[dielectric-dependent PBE0] MgO/GaN stack (remark: a learned potential made the glass): theoretical band gap of the dielectric = 5.66 eV
[dielectric-dependent PBE0] amorphous Si0.7Sc0.3O1.59N0.18 on GaN (remark: a learned potential made the glass): theoretical band gap of the dielectric = 7.62 eV
[dielectric-dependent PBE0] TixHf1−xO2 (x = 0.7)/4H-SiC stack (remark: a learned potential made the glass): theoretical band gap of the dielectric = 4.92 eV
[dielectric-dependent PBE0] Zr0.6Be0.4O1.6/4H-SiC stack (remark: a learned potential made the glass): theoretical band gap of the dielectric = 6.02 eV